According to r2SCAN+rVV10, Ba2SnSb2 (Immm) has a Sb–Sb nearest-neighbor distance of 2.97 Å, a shortest Sn–Sb bond length of 3.22 Å and a shortest Ba–Sb bond length of 3.59 Å.
According to r2SCAN, La₅Sc₄In₄ (No. 87) has a shortest Sc–In bond length of 3.02 Å and a shortest La–In bond length of 3.41 Å.
According to r2SCAN+rVV10, BaLaAs₂Se₆ (No. 14) has a shortest As–Se bond length of 2.39 Å, a Se–Se nearest-neighbor distance of 2.47 Å, a shortest La–Se bond length of 3.01 Å and a shortest Ba–Se bond length of 3.24 Å.
According to r2SCAN+rVV10, Ba₂RhGa (No. 160) has a shortest Rh–Ga bond length of 2.53 Å, a shortest Ba–Rh bond length of 3.34 Å and a shortest Ba–Ga bond length of 3.35 Å.
At the r2SCAN+rVV10 level, C12H20ClN5 (P-1) shows a shortest C–H bond length of 1.09 Å, a shortest C–N bond length of 1.31 Å and a shortest C–Cl bond length of 1.76 Å.
At the r2SCAN level, RhGeSe (No. 4) shows a shortest Rh–Ge bond length of 2.40 Å and a shortest Rh–Se bond length of 2.44 Å.
At the r2SCAN+rVV10 level, Na₂MnTi₂Te₆ (No. 12) shows a shortest Ti–Te bond length of 2.77 Å, a shortest Mn–Te bond length of 2.81 Å and a shortest Na–Te bond length of 3.15 Å.
According to r2SCAN, CaLaRh₄In₂ (No. 187) has a shortest Rh–In bond length of 2.67 Å, a shortest La–Rh bond length of 2.85 Å and a shortest Ca–Rh bond length of 3.03 Å.
According to r2SCAN+rVV10, Cs₂RbHoCl₆ (No. 14) has a shortest Ho–Cl bond length of 2.61 Å, a shortest Rb–Cl bond length of 3.13 Å and a shortest Cs–Cl bond length of 3.45 Å.
At the r2SCAN level, Fe₃PtO (No. 221) shows a shortest Fe–O bond length of 1.97 Å and a shortest Fe–Pt bond length of 2.78 Å.
At the r2SCAN level, Sc₃ZrC₂S₂ (No. 156) shows a shortest Sc–C bond length of 2.31 Å, a shortest Zr–C bond length of 2.32 Å, a shortest Sc–S bond length of 2.63 Å and a shortest Zr–S bond length of 2.67 Å.
At the r2SCAN level, ScRuZn (No. 107) shows a shortest Ru–Zn bond length of 2.64 Å and a shortest Sc–Zn bond length of 2.74 Å.
According to r2SCAN+rVV10, CsLiPuCl₄ (No. 11) has a shortest Li–Cl bond length of 2.20 Å, a shortest Pu–Cl bond length of 2.88 Å and a shortest Cs–Cl bond length of 3.31 Å.
At the r2SCAN+rVV10 level, C16H13N3O3 (R3) shows a shortest C–H bond length of 1.08 Å, a shortest C–O bond length of 1.24 Å and a shortest C–N bond length of 1.36 Å.
At the r2SCAN+rVV10 level, C₄SBr₄ (No. 7) shows a C–C nearest-neighbor distance of 1.37 Å, a shortest C–S bond length of 1.72 Å and a shortest C–Br bond length of 1.86 Å.
According to r2SCAN, LaAu₈Bi₃ (No. 160) has an Au–Au nearest-neighbor distance of 2.83 Å, a shortest Au–Bi bond length of 3.26 Å and a shortest La–Au bond length of 3.33 Å.
According to r2SCAN, SrIr₂In₈ (No. 55) has a shortest Ir–In bond length of 2.62 Å, an In–In nearest-neighbor distance of 2.90 Å and a shortest Sr–In bond length of 3.41 Å.
According to r2SCAN, HfCoPt6 (P4/mmm) has a Pt–Pt nearest-neighbor distance of 2.76 Å, a shortest Co–Pt bond length of 2.77 Å and a shortest Hf–Pt bond length of 2.80 Å.
At the r2SCAN+rVV10 level, Sr₈NiCu₂ (No. 12) shows a Cu–Cu nearest-neighbor distance of 2.43 Å, a shortest Sr–Ni bond length of 2.88 Å and a shortest Sr–Cu bond length of 3.11 Å.
At the r2SCAN level, RbK₃Zn₂Sn₂ (No. 6) shows a shortest Zn–Sn bond length of 2.59 Å, a shortest K–Sn bond length of 3.69 Å, a K–K nearest-neighbor distance of 3.72 Å and a shortest Rb–K bond length of 3.72 Å.
At the r2SCAN+rVV10 level, (NO2)RhF6 (P2/m) shows a shortest N–O bond length of 1.12 Å and a shortest Rh–F bond length of 1.83 Å.
At the r2SCAN level, LaPt₃Al₂ (No. 63) shows a shortest Pt–Al bond length of 2.45 Å and a shortest La–Pt bond length of 2.99 Å.
According to r2SCAN, La₂Pd₃ZnGa₄ (No. 115) has a shortest Pd–Ga bond length of 2.50 Å, a shortest Zn–Ga bond length of 2.56 Å and a shortest La–Ga bond length of 3.33 Å.
According to r2SCAN, Y3Co2Ga9 (Immm) has a Ga–Ga nearest-neighbor distance of 2.51 Å, a shortest Co–Ga bond length of 2.53 Å, a shortest Y–Co bond length of 2.93 Å and a shortest Y–Ga bond length of 3.02 Å.